First-principles data

## amorphous InGaZnO4 (a-InGaZnO4), O atom (bonded to 2 In, 1 Ga and 1 Zn; 2.49 Å from the defect) at an O vacancy holding two H (charge +2; as one H on metal and a hydroxyl; the missing O was bonded to 2 In, 1 Ga and 1 Zn; nearest metals Ga at 2.0 Å, In at 2.2 Å, Zn at 2.5 Å, In at 2.5 Å and Zn at 3.2 Å)
DFT (r2SCAN) results
remark: not checked against measurements; a learned potential made the glass; without the cell's charged background, about 0.2 eV higher per unit of positive charge; with the core hole its sign may differ
initial-state O 1s binding-energy shift (relative to its element's mean in the defect-free film): 0.36 eV
initial-state O 1s binding-energy shift (relative to the same atom without the defect): 0.14 eV

## bare TiN(100), reaction MoOF4 → MoOF3* + F* at a full inhibitor layer of butanethiol (bound by BuSH → C4H9S* + ½ H2; 5.6 per nm²), 1.78 nm² cell, gas at 10 Pa
transition-state theory on r²SCAN+rVV10 results
remark: not checked against measurements; from a constrained structure, not a true saddle; its electronic state is in doubt; other bonds change too; the adsorbed precursor is ionized, so this holds only at about one per cell; the inhibitors move aside, over an unknown barrier; the reference layer relaxed to a lower form; the top may be a constrained point on the way into the layer; with estimated vibrations
Arrhenius activation energy of the reaction from the adsorbed state (400 °C): 1.29 eV
log10 of the prefactor of the reaction from the adsorbed state in s⁻¹ (400 °C): 12.2
log10 of the rate constant of the reaction from the adsorbed state in s⁻¹ (400 °C): 2.5

## CH2NC(CH3)NC* → CHNC(CH3)NC* + H* on Ni(111)
RPBE//rev-vdW-DF2 results
remark: not checked against measurements
reaction energy (each species adsorbed separately): -0.06 eV

## tetragonal P42/nmc Hf0.5Zr0.5O2 with Gd substituting 6.25% of the cation sites and charge-compensating vacancies on 1.56% of the O sites, coherent with the (111) plane of the polar phase at +1% biaxial strain, in its own most stable orientation, one SQS supercell (Hf15Zr15Gd2O63)
DFT (r2SCAN) results
remark: the same calculation in r2SCAN+rVV10 missed its lab check; the tetragonal cell is distorted, and is tetragonal only on average
mean static permittivity (at fixed strain): 39.6
static permittivity normal to the film (at fixed strain, with its fourfold axis at about 55° to the film's normal): 37.2
lowest principal static permittivity (at fixed strain): 20.0
middle principal static permittivity (at fixed strain): 48.8
highest principal static permittivity (at fixed strain): 50.1

## w-Al0.75Sc0.25N:In with In at 16.7% of cation sites, zero stress, single Al28Sc12In8N48 SQS, lowest-energy unconstrained switching path found, 48 f.u. reversed
r²SCAN+rVV10 results
remark: not checked against measurements
switching barrier: 76.7 meV per formula unit

## the gas-phase reaction AuMe3(PF3) → AuMe3 + PF3
a collision-limit estimate on ωB97M-V//PBE0-D3(BJ) results
remark: not checked against measurements
log10 of an upper bound on the high-pressure rate constant in s⁻¹ (200 °C): 6.4
log10 of an upper bound on the high-pressure rate constant in s⁻¹ (300 °C): 8.5
log10 of an upper bound on the high-pressure rate constant in s⁻¹ (400 °C): 9.9

## the reaction CH3CHCH* → CH3CCH* + H* on Ru(10-11)
rev-vdW-DF2 results
remark: this method missed its lab check
activation barrier from the adsorbed reactant: 0.19 eV

## the reaction Rh(acac)3(g) + 9/2 N2H4(g) → Rh(s) + 9 HCN(g) + 6 CO(g) + 15 H2(g), acac: acetylacetonate
ωB97M(2) with measured sublimation enthalpies results
remark: the same calculation in ωB97M-V missed its lab check
reaction enthalpy at 298 K: 12.84 eV

## W vacancy in a stack of monoclinic HfO2(010) between W(110) electrodes with 5.6 more O per nm², topmost electrode plane facing the oxide at interface 1, 1 O + 10 W ligands, N_s = 9.4×10¹³ cm⁻²
LAK results
remark: one site in one model; only its sign was checked against measurements
shift of the electron barrier (positive if the effective work function rises): -0.11 eV

## wurtzite GaN with Mg on 8.33% of the cation sites and Ti on 8.33% of the cation sites, (0001) film at 0% biaxial strain, one quasi-random Ga40Mg4Ti4N48 cell
r²SCAN+rVV10 results
remark: not checked against measurements
electromechanical coupling kt²: 2.7 %

## gas-phase dissociative electron attachment e⁻ + SiMe3(nPr) → SiMe2(nPr)⁻ + CH3
CCSD(T)//ωB97X-D3(BJ) results
remark: not checked against measurements
thermochemical threshold energy at 0 K: 2.94 eV

## amorphous HfO2 with an amorphous La2O3 overlayer, mean line of the regular Hf atoms inside the amorphous HfO2 in a stack
HSE06 ΔSCF results
remark: one small model of the interface
difference of the Hf 4f binding energy from that of gaseous HfF4 (the solid's counted from the valence band maximum of amorphous La2O3, and the gas's from the vacuum level): -10.93 eV

## the gas-phase ion-pair formation e⁻ + MoClBr4 → MoClBr3⁺ + Br⁻ + e⁻
CCSD(T)//ωB97X-D3(BJ) results
remark: not checked against measurements; some of this molecule's thresholds have a large triples correction
thermochemical threshold energy at 0 K: 6.47 eV

## Cu-Al compound CuAl (C2/m), off-stoichiometric, +0.2 at.% Cu, cell angle beta = 125 deg
r²SCAN + transition-state theory with r²SCAN vibrations results
remark: this method missed its lab check on diffusion in compounds; leaves out a mechanism that could be faster; a lower path may exist
Arrhenius activation energy at 300 °C of the net-transport (not tracer) diffusivity of whole formula units (along c): 1.97 eV
log10 of the net-transport (not tracer) diffusivity of whole formula units in cm²/s at 100 °C (along c): -27.4
log10 of the net-transport (not tracer) diffusivity of whole formula units in cm²/s at 300 °C (along c): -18.1
log10 of the net-transport (not tracer) diffusivity of whole formula units in cm²/s at 400 °C (along c): -15.5
prefactor of the net-transport (not tracer) diffusivity of whole formula units (along c): 0.2 cm²/s
activation volume of the net-transport (not tracer) diffusivity of whole formula units (along c): 0.60 atomic volumes

## bixbyite Y2O3, arsenic in an interstitial position
DD-RSH-CAM results
remark: a lower state may be missing; the host's gap may be too wide; this method missed its lab check
transition level above valence band (+3/+1): 4.12 eV
transition level below conduction band (+3/+1): 2.96 eV
transition level above valence band (+1/-1): 4.42 eV
transition level below conduction band (+1/-1): 2.66 eV
transition level above valence band (-1/-3): 5.09 eV
transition level below conduction band (-1/-3): 1.99 eV

## m-ZrO2 (-111) slab in vacuum (P21/c, 5 cation layers), surface loading of 4 H2O for every 44 Å² of each face
r²SCAN+rVV10 results
remark: not checked against measurements
energy relative to the bulk monoclinic (P21/c) phase and free H2O at 0 K: -108.8 meV per cation